{"compound": "WC electrode on a HfO₂/SiO₂ bilayer (2.8 nm/0.4 nm) with an oxygen plane containing 1 nitrogen and a contact plane containing 2 molybdenum and 2 platinum", "method": "PBEsol rigid separation", "interfacial separation energy [J/m2]": 3.84}
{"compound": "Sc₃Si₅-contacted silicon at a doping level of 3×10²⁰/cm³", "method": "DFT (PBEsol)", "interfacial separation energy [J/m2]": 2.73}
{"compound": "TiC on 2.2 nm HfO2 and 0.4 nm SiO2, cap plane with 1 Al, oxygen plane with 3 vacant, contact plane with 4 vacant, second plane with 1 N and 2 O", "method": "PBEsol rigid separation", "interfacial separation energy [J/m2]": 9.52}
{"compound": "B-type NiSi₂ on Si with Pt first and 1/3 Al in layer 2 at a doping concentration of 3 × 10²⁰ cm⁻³", "method": "DFT (PBEsol)", "interfacial separation energy [J/m2]": 2.30, "depth of the electron chemical potential in the slab's own bands [eV]": 0.011}